formula & space group & functional & average interband dielectric loss factor ε″ over the 800–2500 nm band \\
\hline
tantalum ruthenium boride (Ta₃Ru₅B₂) & P4/mbm, #127 & r²SCAN & 11 \\
Bi₂La₄PN₂ & C2/m, #12 & r2SCAN+rVV10 & 4.2 \\